Computed values

compound  system  method  remark  result
free-standing (100) slab of polar orthorhombic (Pca21) ZrO2 with 4 cation layers  bulk P along [001], H2O surface density of 2 per 26 Å² on each of the two faces  one-shot HSE06 on r2SCAN+rVV10 orbitals and geometries  not checked against measurements; sensitive to the arrangement of H; the k-mesh can miss a band edge  VBM depth below the mean vacuum level of the two faces 7.22 eV; EA (average of both surfaces) 1.35 eV; computed band gap Eg (counting any surface states) 5.9 eV
unsupported (011) nanosheet comprising 8 cationic layers of m-HfO2 (P21/c)  3 HF adsorbed on each surface per 37 Å² cell  one-shot HSE06 on r2SCAN+rVV10 orbitals and geometries  not checked against measurements; sensitive to the arrangement of H; the k-mesh can miss a band edge  VBM depth below the mean vacuum level of the two faces 8.61 eV; EA (average of both surfaces) 2.63 eV; computed band gap Eg (counting any surface states) 6.0 eV
vacuum-separated Hf0.5Zr0.5O2 (100) slab containing 6 cation planes and constructed from the antipolar orthorhombic structure (space group Pbca)  top and bottom each with 1 replacement(s) of one O by 2 F per 27 Å² cell, alternating atomic layers of Hf and Zr, (hkl) in the 10.0 × 5.2 × 5.1 Å setting  HSE06 on r2SCAN+rVV10 geometries  this method missed its lab check; the k-mesh can miss a band edge  IP (bulk VBM, average of both sides) 9.86 eV